Computed values

r2SCAN+U run on Ba2CuWO6 (Cmc21, no. 36) (remark: the magnetic order is undecided) finished: energy change from FM to the most stable non-FM ordering = 0.0 meV per magnetic atom
DFT (r2SCAN) run on MnRuAl3 (I4mm, no. 107) finished: energy change from FM to the most stable non-FM ordering = -13 meV per magnetic atom